Simulation summary

1. ScInTe$_{3}$ (Cmc2$_{1}$, #36): r2SCAN+rVV10 sliding energy barrier 3.64 meV/Å^2